Computed values

Na2PaS3 (space group C2/m) by r²SCAN shifted to the HSE06 gap → refractive index at long wavelengths 2.13, electronic permittivity 4.56, refractive index at 589 nm 2.26, birefringence at long wavelengths 0.105, birefringence at 589 nm 0.130, onset of direct absorption at 1 per μm 2.23 eV
Na4GeS4 (space group P-421c) by r²SCAN shifted to the HSE06 gap → refractive index at long wavelengths 1.98, electronic permittivity 3.90, refractive index at 589 nm 2.05, birefringence at long wavelengths 0.010, birefringence at 589 nm 0.010, Abbe number 19